First-principles data

Cu3Au-type Au3Pd / PBEsol / volume: 17 Å³ per atom
HfWN2 (space group P3m1) / PET-OMat-S (machine-learned potential) / shear modulus (Hill average): 25.14 GPa / Young's modulus (Hill average): 72.45 GPa / elastic constant C11: 221.2 GPa / elastic constant C12: 162.2 GPa / elastic constant C13: 197.9 GPa / elastic constant C33: 400.1 GPa
Pd2InSb (space group Pmma) / MACE-MPA-0 (machine-learned potential) / lowest optical phonon at the zone centre (negative if imaginary): 14.93 cm⁻¹
SnSi2Ge3 (space group I-4m2) / PET-OMat-S (machine-learned potential) / shear modulus (Hill average): 38.66 GPa / Young's modulus (Hill average): 95.39 GPa / elastic constant C11: 116.7 GPa / elastic constant C12: 21.79 GPa / elastic constant C13: 41.25 GPa / elastic constant C33: 95.72 GPa
AlB3N4 (space group Pmm2) / rev-vdW-DF2 / theoretical band gap: 2.3 eV
Zr2Pt3S2Se8 (space group P-3m1), ε = +3.6% along [11-20], all other strain components zero / PBE+D3(BJ) / energy relative to the unstrained cell: 11.85 meV/atom / uniaxial stress, positive in tension: 4.867 GPa
Sc3GaAlN5 (space group Cm) / PBEsol / hole mass (harmonic mean over directions): 0.459 m_e
V2ReRu (space group Fm-3m) / vdW-DF-C09 / theoretical band gap: 0.0 eV
LaAgTa2O7 (space group I-4m2) / optB88-vdW / mean electron effective mass: 0.50 electron masses
diamond-cubic Ge, 2.5 GPa / LDA / theoretical band gap: 0.4 eV
LiNiP2O7 (space group C2) / HSEsol / net magnetic moment: 0.1 μB per atom
WSeTe, sheet / HSE06 / electron affinity: 3.2 eV
B3PAs2 (space group Imm2), +1.6% biaxial strain parallel to (100) / r2SCAN / lattice constant a: 3.311 Å / lattice constant b: 10.13 Å / lattice constant c: 4.777 Å / density: 4.420 g/cm³ / mean distance to the nearest neighbour: 2.015 Å / shortest distance from As to its first shell of neighbours: 2.068 Å
Ti2Sn (space group P6_3/mmc), 10 GPa / revPBE (remark: doubtful) / density of states within about 0.2 eV of the Fermi level: 0.454 states/eV per atom
ferroelectric LiNbO3 (space group R3c), (0001) plane strained biaxially by +1.5%, remaining dimensions unchanged / PBE / hole mass (harmonic mean over directions): 2.169 m_e / energy relative to the unstrained cell: 3.167 meV/atom / mean in-plane stress, positive in tension: 3.286 GPa
Cs2Nb2I3Br3 (space group Amm2), -1% biaxial strain in the (001) plane / SevenNet-l3i5 (machine-learned potential) (remark: without LO-TO splitting) / highest zone-center phonon frequency: 297 cm⁻¹
tetragonal BaTiO3 / PBE / formation energy: -3.1 eV per atom [experimental value: formation enthalpy = -1659.8 kJ/mol (298 K)]
Fe3AlH (space group Pm-3m), -2.4% uniaxial strain parallel to [110] / LDA / net magnetic moment: 1.2 μB per atom
ordered InP0.8As0.2 (space group Imm2) / PBE0 / theoretical band gap: 1.5 eV
K4GeCS6 (space group P-62m) / PET-MAD-S 1.6 (machine-learned potential) / volume: 28 Å³ per atom
BaPbZr2O6 (space group Amm2) / MACE-MPA-0 (machine-learned potential) / lowest optical phonon at the zone centre (negative if imaginary): -37.03 cm⁻¹
Sc4Se3Te3 (space group Pm) / LDA / theoretical band gap: 0.0 eV
Ga6TeSe2S3, nanosheet, uniaxial strain εxx = +0.8%, x ∥ shortest lattice vector / r2SCAN (remark: doubtful) / ionization potential: 6.2 eV
Re3S5Se, nanosheet / PBEsol / density of states within about 0.2 eV of the Fermi level: 0.328 states/eV per atom